First-principles data

r2SCAN meta-GGA run on In-Ga-Zn oxide (amorphous, 1:3:6 metal atomic ratio), O atom (bonded to 1 Ga and 3 Zn; 3.30 Å from the defect) at interstitial H (charge +1; as a hydroxyl; nearest metals Zn at 2.4 Å, Ga at 2.5 Å, Zn at 2.6 Å, Zn at 2.8 Å and Zn at 2.9 Å) (remark: not checked against measurements; a learned potential made the glass; without the cell's charged background, about 0.2 eV higher per unit of positive charge; with the core hole its sign may differ) finished: initial-state contribution to the O 1s binding energy shift from the average over O atoms in the defect-free film = 0.10 eV, O 1s binding energy shift in the initial-state approximation, relative to the same atom without the defect = -0.01 eV
r2SCAN meta-GGA run on In-Ga-Zn oxide (amorphous, 4:2:3 metal atomic ratio), O atom (bonded to 1 In, 1 Ga and 2 Zn; 2.98 Å from the defect) at interstitial H (charge -1; as H on metal; nearest metals In at 1.7 Å, In at 2.1 Å, Zn at 2.9 Å, Ga at 3.0 Å and In at 3.1 Å) (remark: not checked against measurements; a learned potential made the glass; usually not the lowest form at this charge; without the cell's charged background, about 0.2 eV higher per unit of positive charge; with the core hole its sign may differ) finished: initial-state contribution to the O 1s binding energy shift from the average over O atoms in the defect-free film = -0.17 eV, O 1s binding energy shift in the initial-state approximation, relative to the same atom without the defect = -0.08 eV
r2SCAN meta-GGA run on amorphous In-Ga mixed oxide with a molar In-to-Ga ratio of 3:1, O atom (neighbours In at 2.11 Å (which has 5 O), In at 2.16 Å (5 O), In at 2.25 Å (5 O), In at 2.37 Å (5 O); 2.83 Å from the defect) at an O vacancy holding one H (charge +1; as H on metal; the missing O was bonded to 4 In; nearest metals In at 2.1 Å, In at 2.2 Å, In at 2.3 Å, In at 3.0 Å and Ga at 3.3 Å) (remark: not checked against measurements; a learned potential made the glass; without the cell's charged background, about 0.2 eV higher per unit of positive charge; with the core hole its sign may differ) finished: initial-state contribution to the O 1s binding energy shift from the average over O atoms in the defect-free film = 0.22 eV, O 1s binding energy shift in the initial-state approximation, relative to the same atom without the defect = 0.37 eV
r2SCAN meta-GGA run on In-Ga-Zn oxide (amorphous, 5:1:3 metal atomic ratio), O atom (bonded to 1 In, 1 Ga and 1 Zn; 3.73 Å from the defect) at interstitial H (charge -1; as a hydroxyl; nearest metals Zn at 2.4 Å, Zn at 2.5 Å, In at 2.5 Å, In at 2.9 Å and In at 3.3 Å) (remark: not checked against measurements; a learned potential made the glass; it may ionize in a larger cell; metals trap two of the electrons, and in HSE06 such forms are almost never as stable as charge +1; includes a lasting rearrangement of the glass; without the cell's charged background, about 0.2 eV higher per unit of positive charge; with the core hole its sign may differ) finished: initial-state contribution to the O 1s binding energy shift from the average over O atoms in the defect-free film = 0.49 eV, O 1s binding energy shift in the initial-state approximation, relative to the same atom without the defect = -0.19 eV
r2SCAN meta-GGA run on reduced-density amorphous InGaZnO4 (ρ = 5.24 g cm⁻³), O atom (bonded to 1 Ga and 2 Zn; 3.11 Å from the defect) at an O vacancy holding one H (charge +1; as H on metal; the missing O was bonded to 1 In, 2 Ga and 1 Zn; nearest metals Ga at 2.0 Å, Ga at 2.0 Å, Zn at 2.1 Å, In at 2.4 Å and Zn at 3.7 Å) (remark: not checked against measurements; a learned potential made the glass; the structure isn't a minimum in HSE06; without the cell's charged background, about 0.2 eV higher per unit of positive charge; with the core hole its sign may differ) finished: initial-state contribution to the O 1s binding energy shift from the average over O atoms in the defect-free film = 0.24 eV, O 1s binding energy shift in the initial-state approximation, relative to the same atom without the defect = 0.17 eV
r2SCAN meta-GGA run on amorphous In-Zn mixed oxide with a molar In-to-Zn ratio of 1:1, O atom (bonded to 2 In and 2 Zn; to 3 In and 1 Zn without the defect; 2.25 Å from the defect) at an O vacancy holding two H (charge 0; as two H on metals; the missing O was bonded to 2 In and 1 Zn; nearest metals Zn at 1.9 Å, In at 2.0 Å, In at 2.1 Å, In at 3.1 Å and In at 3.4 Å) (remark: not checked against measurements; a learned potential made the glass; includes a lasting rearrangement of the glass; with the core hole its sign may differ) finished: initial-state contribution to the O 1s binding energy shift from the average over O atoms in the defect-free film = 0.09 eV, O 1s binding energy shift in the initial-state approximation, relative to the same atom without the defect = 0.11 eV
r2SCAN meta-GGA run on In-Ga-Zn oxide (amorphous, 3:1:2 metal atomic ratio), O atom (bonded to 1 In, 1 Ga and 1 Zn; 3.70 Å from the defect) at an O vacancy holding one H (charge -1; as H on metal; the missing O was bonded to 4 In; nearest metals In at 1.9 Å, In at 2.0 Å, In at 2.3 Å, In at 2.3 Å and Ga at 3.5 Å) (remark: not checked against measurements; a learned potential made the glass; metals trap two of the electrons, and in HSE06 such forms are almost never as stable as charge +1; without the cell's charged background, about 0.2 eV higher per unit of positive charge; with the core hole its sign may differ) finished: initial-state contribution to the O 1s binding energy shift from the average over O atoms in the defect-free film = -0.34 eV, O 1s binding energy shift in the initial-state approximation, relative to the same atom without the defect = -0.19 eV
r2SCAN meta-GGA run on amorphous In-Zn mixed oxide with a molar In-to-Zn ratio of 5:1, O atom (bonded to 4 In; to 3 In without the defect; 3.67 Å from the defect) at interstitial H (charge +1; as a hydroxyl; nearest metals Zn at 2.6 Å, In at 2.7 Å, Zn at 2.8 Å, In at 2.9 Å and In at 3.2 Å) (remark: not checked against measurements; a learned potential made the glass; without the cell's charged background, about 0.2 eV higher per unit of positive charge; with the core hole its sign may differ) finished: initial-state contribution to the O 1s binding energy shift from the average over O atoms in the defect-free film = -0.32 eV, O 1s binding energy shift in the initial-state approximation, relative to the same atom without the defect = 0.14 eV
r2SCAN meta-GGA run on In-Ga-Zn oxide (amorphous, 2:1:2 metal atomic ratio), O atom (bonded to 2 In and 2 Zn; 2.51 Å from the defect) at an O vacancy (charge +2; the missing O was bonded to 1 In, 1 Ga and 1 Zn; nearest metals Zn at 2.3 Å, Ga at 2.7 Å, In at 3.0 Å, In at 3.1 Å and Ga at 3.4 Å) (remark: not checked against measurements; a learned potential made the glass; without the cell's charged background, about 0.2 eV higher per unit of positive charge; with the core hole its sign may differ) finished: initial-state contribution to the O 1s binding energy shift from the average over O atoms in the defect-free film = 0.01 eV, O 1s binding energy shift in the initial-state approximation, relative to the same atom without the defect = 0.04 eV
r2SCAN meta-GGA run on In-Ga-Zn oxide (amorphous, 3:2:1 metal atomic ratio), O atom (bonded to 3 In; 1.58 Å from the defect) at interstitial H (charge +1; as a hydroxyl; nearest metals Ga at 2.4 Å, In at 2.6 Å, In at 2.9 Å, In at 2.9 Å and In at 3.1 Å) (remark: not checked against measurements; a learned potential made the glass; includes a lasting rearrangement of the glass; without the cell's charged background, about 0.2 eV higher per unit of positive charge; with the core hole its sign may differ) finished: initial-state contribution to the O 1s binding energy shift from the average over O atoms in the defect-free film = -0.03 eV, O 1s binding energy shift in the initial-state approximation, relative to the same atom without the defect = 0.48 eV
r2SCAN meta-GGA run on amorphous In-Ga oxide (In:Ga = 2:1), O atom (bonded to 3 In and 1 Ga; 2.44 Å from the defect) at interstitial H (charge +1; as a hydroxyl; nearest metals In at 2.5 Å, In at 2.6 Å, Ga at 2.6 Å, In at 2.6 Å and In at 2.7 Å) (remark: not checked against measurements; a learned potential made the glass; without the cell's charged background, about 0.2 eV higher per unit of positive charge; with the core hole its sign may differ) finished: initial-state contribution to the O 1s binding energy shift from the average over O atoms in the defect-free film = 0.14 eV, O 1s binding energy shift in the initial-state approximation, relative to the same atom without the defect = 0.08 eV
r2SCAN meta-GGA run on In-Ga-Zn oxide (amorphous, 2:1:1 metal atomic ratio), O atom (bonded to 1 In, 1 Ga and 1 Zn; 3.57 Å from the defect) at interstitial H (charge -1; as H on metal; nearest metals In at 1.7 Å, In at 2.1 Å, Zn at 2.5 Å, In at 3.2 Å and In at 3.4 Å) (remark: not checked against measurements; a learned potential made the glass; usually not the lowest form at this charge; includes a lasting rearrangement of the glass; without the cell's charged background, about 0.2 eV higher per unit of positive charge; with the core hole its sign may differ) finished: initial-state contribution to the O 1s binding energy shift from the average over O atoms in the defect-free film = 0.13 eV, O 1s binding energy shift in the initial-state approximation, relative to the same atom without the defect = 0.09 eV
r2SCAN meta-GGA run on amorphous In-Ga mixed oxide with a molar In-to-Ga ratio of 1:2, O atom (bonded to 3 Ga; 1.55 Å from the defect) at an O vacancy (charge 0; the missing O was bonded to 1 In and 2 Ga; nearest metals Ga at 1.6 Å, Ga at 1.8 Å, In at 2.2 Å, Ga at 3.2 Å and Ga at 3.5 Å) (remark: not checked against measurements; a learned potential made the glass; with the core hole its sign may differ) finished: initial-state contribution to the O 1s binding energy shift from the average over O atoms in the defect-free film = 0.50 eV, O 1s binding energy shift in the initial-state approximation, relative to the same atom without the defect = 0.10 eV
r2SCAN meta-GGA run on In-Ga-Zn oxide (amorphous, 1:1:2 metal atomic ratio), O atom (bonded to 1 In, 1 Ga and 1 Zn; 2.66 Å from the defect) at an O vacancy (charge 0; the missing O was bonded to 2 Ga and 1 Zn; nearest metals Ga at 1.5 Å, Ga at 1.8 Å, Ga at 3.2 Å, Zn at 3.3 Å and Zn at 3.4 Å) (remark: not checked against measurements; a learned potential made the glass; includes a lasting rearrangement of the glass; with the core hole its sign may differ) finished: initial-state contribution to the O 1s binding energy shift from the average over O atoms in the defect-free film = -0.04 eV, O 1s binding energy shift in the initial-state approximation, relative to the same atom without the defect = -0.14 eV
r2SCAN meta-GGA run on amorphous-phase In2O3, O atom (bonded to 4 In; to 5 In without the defect; 2.97 Å from the defect) at an O vacancy (charge +2; the missing O was bonded to 3 In; nearest metals In at 2.1 Å, In at 2.5 Å, In at 3.3 Å, In at 3.4 Å and In at 3.5 Å) (remark: not checked against measurements; a learned potential made the glass; includes a lasting rearrangement of the glass; without the cell's charged background, about 0.2 eV higher per unit of positive charge; with the core hole its sign may differ) finished: initial-state contribution to the O 1s binding energy shift from the average over O atoms in the defect-free film = 0.49 eV, O 1s binding energy shift in the initial-state approximation, relative to the same atom without the defect = 0.22 eV
r2SCAN meta-GGA run on amorphous In-Ga-Zn oxide (In:Ga:Zn = 3:1:1), O atom (bonded to 3 In and 1 Zn; 2.96 Å from the defect) at an O vacancy (charge +2; the missing O was bonded to 2 In and 1 Zn; nearest metals In at 2.6 Å, In at 2.6 Å, Zn at 2.9 Å, Ga at 3.1 Å and In at 3.5 Å) (remark: not checked against measurements; a learned potential made the glass; includes a lasting rearrangement of the glass; without the cell's charged background, about 0.2 eV higher per unit of positive charge; with the core hole its sign may differ) finished: initial-state contribution to the O 1s binding energy shift from the average over O atoms in the defect-free film = -0.02 eV, O 1s binding energy shift in the initial-state approximation, relative to the same atom without the defect = 0.18 eV
r2SCAN meta-GGA run on In-Ga-Zn oxide (amorphous, 1:3:2 metal atomic ratio), O atom (bonded to 3 In and 1 Ga; 3.89 Å from the defect) at an O vacancy holding one H (charge +1; as H on metal; the missing O was bonded to 1 In and 3 Ga; nearest metals Ga at 1.6 Å, Ga at 2.3 Å, In at 2.4 Å, Ga at 2.5 Å and Ga at 3.1 Å) (remark: not checked against measurements; a learned potential made the glass; without the cell's charged background, about 0.2 eV higher per unit of positive charge; with the core hole its sign may differ) finished: initial-state contribution to the O 1s binding energy shift from the average over O atoms in the defect-free film = 0.10 eV, O 1s binding energy shift in the initial-state approximation, relative to the same atom without the defect = -0.10 eV
r2SCAN meta-GGA run on In-Ga-Zn oxide (amorphous, 1:2:1 metal atomic ratio), O atom (neighbours Zn at 1.90 Å (which has 4 O), Ga at 1.98 Å (5 O), In at 2.16 Å (5 O), In at 2.26 Å (5 O); 2.76 Å from the defect) at an O vacancy holding one H (charge -1; as H on metal; the missing O was bonded to 2 In and 1 Ga; nearest metals Ga at 1.6 Å, In at 1.9 Å, In at 2.3 Å, In at 3.2 Å and Zn at 3.3 Å) (remark: not checked against measurements; a learned potential made the glass; metals trap two of the electrons, and in HSE06 such forms are almost never as stable as charge +1; without the cell's charged background, about 0.2 eV higher per unit of positive charge; with the core hole its sign may differ) finished: initial-state contribution to the O 1s binding energy shift from the average over O atoms in the defect-free film = -0.15 eV, O 1s binding energy shift in the initial-state approximation, relative to the same atom without the defect = -0.54 eV
r2SCAN meta-GGA run on amorphous In-Zn mixed oxide with a molar In-to-Zn ratio of 1:5, O atom (bonded to 2 In and 2 Zn; 1.79 Å from the defect) at interstitial H (charge +1; as a hydroxyl; nearest metals Zn at 2.4 Å, In at 2.8 Å, Zn at 2.8 Å, Zn at 2.8 Å and In at 2.9 Å) (remark: not checked against measurements; a learned potential made the glass; includes a lasting rearrangement of the glass; without the cell's charged background, about 0.2 eV higher per unit of positive charge; with the core hole its sign may differ) finished: initial-state contribution to the O 1s binding energy shift from the average over O atoms in the defect-free film = -0.12 eV, O 1s binding energy shift in the initial-state approximation, relative to the same atom without the defect = -0.02 eV
r2SCAN meta-GGA run on amorphous In-Ga-Zn oxide (In:Ga:Zn = 4:1:1), O atom (bonded to 2 In and 2 Ga; 3.64 Å from the defect) at interstitial H (charge -1; as H on metal; nearest metals Zn at 1.6 Å, In at 1.8 Å, In at 3.0 Å, Ga at 3.2 Å and In at 3.2 Å) (remark: not checked against measurements; a learned potential made the glass; usually not the lowest form at this charge; without the cell's charged background, about 0.2 eV higher per unit of positive charge; with the core hole its sign may differ) finished: initial-state contribution to the O 1s binding energy shift from the average over O atoms in the defect-free film = -0.12 eV, O 1s binding energy shift in the initial-state approximation, relative to the same atom without the defect = -0.07 eV
r2SCAN meta-GGA run on In-Ga-Zn oxide (amorphous, 2:2:1 metal atomic ratio), O atom (bonded to 2 In and 1 Zn; 2.57 Å from the defect) at interstitial H (charge -1; as a hydroxyl; nearest metals Zn at 2.4 Å, Zn at 2.5 Å, In at 2.8 Å, In at 2.9 Å and In at 2.9 Å) (remark: not checked against measurements; a learned potential made the glass; metals trap two of the electrons, and in HSE06 such forms are almost never as stable as charge +1; includes a lasting rearrangement of the glass; without the cell's charged background, about 0.2 eV higher per unit of positive charge; with the core hole its sign may differ) finished: initial-state contribution to the O 1s binding energy shift from the average over O atoms in the defect-free film = -0.52 eV, O 1s binding energy shift in the initial-state approximation, relative to the same atom without the defect = -0.17 eV
r2SCAN meta-GGA run on In-Ga-Zn oxide (amorphous, 1:1:4 metal atomic ratio), O atom (neighbours Zn at 1.95 Å (which has 4 O), Zn at 1.96 Å (5 O), In at 2.13 Å (5 O); 2.34 Å from the defect) at interstitial H (charge -1; as H on metal; nearest metals Zn at 1.7 Å, Zn at 1.8 Å, Zn at 2.2 Å, Zn at 2.7 Å and Zn at 2.9 Å) (remark: not checked against measurements; a learned potential made the glass; usually not the lowest form at this charge; without the cell's charged background, about 0.2 eV higher per unit of positive charge; with the core hole its sign may differ) finished: initial-state contribution to the O 1s binding energy shift from the average over O atoms in the defect-free film = -0.64 eV, O 1s binding energy shift in the initial-state approximation, relative to the same atom without the defect = -0.79 eV
r2SCAN meta-GGA run on In-Ga-Zn oxide (amorphous, 5:1:6 metal atomic ratio), O atom (bonded to 1 In and 3 Zn; 3.63 Å from the defect) at an O vacancy holding one H (charge +1; as H on metal; the missing O was bonded to 3 In; nearest metals In at 2.1 Å, In at 2.3 Å, In at 2.6 Å, In at 2.9 Å and In at 3.3 Å) (remark: not checked against measurements; a learned potential made the glass; without the cell's charged background, about 0.2 eV higher per unit of positive charge; with the core hole its sign may differ) finished: initial-state contribution to the O 1s binding energy shift from the average over O atoms in the defect-free film = 0.54 eV, O 1s binding energy shift in the initial-state approximation, relative to the same atom without the defect = 0.04 eV
r2SCAN meta-GGA run on amorphous In-Zn mixed oxide with a molar In-to-Zn ratio of 2:1, O atom (bonded to 1 In and 2 Zn; 3.26 Å from the defect) at an O vacancy (charge +2; the missing O was bonded to 1 In and 3 Zn; nearest metals Zn at 2.0 Å, Zn at 2.0 Å, Zn at 2.3 Å, In at 2.7 Å and In at 3.3 Å) (remark: not checked against measurements; a learned potential made the glass; without the cell's charged background, about 0.2 eV higher per unit of positive charge; with the core hole its sign may differ) finished: initial-state contribution to the O 1s binding energy shift from the average over O atoms in the defect-free film = 0.03 eV, O 1s binding energy shift in the initial-state approximation, relative to the same atom without the defect = 0.44 eV